a near-interfacial O_i defect in the a-Al2O3/single-layer MoS2 heterostructure (at a depth of 5.5 Å in amorphous Al2O3 from interface 1, bonded to 2 Al + 1 O for q = +1 and to 3 Al for q = -2) was studied in r2SCAN+rVV10 (remark: one site in one model; shallow levels aren't counted; its depth differs with its charge), where its stable charge with the Fermi level at the VBM of monolayer MoS2 equals 0.00 e and its stable charge with the Fermi level at the CBM of monolayer MoS2 equals -2 e.